First-principles data

Crystal  Space group  System  Functional  DOS within ~0.4 eV of E_F [states/eV per atom]  Spin polarization around the Fermi energy [%]  M_tot per cell [μB]  Largest single-site spin moment (m_max) [μB]
MoVS3Te  P3m1  Cr-for-Mo substitution (Cr_Mo) (3-fold site), 1 in 6  SOGGA  0.366  -28.27  4.619  0.787